DFT results

Li3CrFe4O8 [C2/m] by PBE+U => V/N 9.8 Å³ per atom
In6AlAs5Sb2 [Cm] by PET-OMat-S (machine-learned potential) => V/N 30.5 Å³ per atom
Pb2TiSnO6 [P4/mmm], P4/mmm order with 33% unlike pairs by optB88-vdW => V/N 13.4 Å³ per atom
CeCuGeH [P-3m1] by SevenNet-l3i5+D3(BJ) (machine-learned potential) => V/N 15.4 Å³ per atom
PbFeO2 [P4/mmm] by r²SCAN => V/N 14.1 Å³ per atom
CuAsN2 [I-42d] by DFT-LDA => V/N 10.8 Å³ per atom
Hg2SSe [P3m1] by WC => V/N 27.5 Å³ per atom
CuAu-ordered Ga0.5Al0.5N [P-4m2] by GGA-PBE => V/N 11.2 Å³ per atom